Q: What does scalar-relativistic CCSD(T) give for a free pair of neutral palladium and cesium atoms (lowest electronic state found, head-on collision, vs. center-of-mass energy) (remark: not checked against measurements)?
A: The classical turning point at 1 eV is 2.003 angstrom, the classical turning point at 3 eV is 1.893 angstrom, the classical turning point at 10 eV is 1.705 angstrom, the classical turning point at 30 eV is 1.487 angstrom, the classical turning point at 100 eV is 1.225 angstrom and the classical turning point at 300 eV is 0.988 angstrom.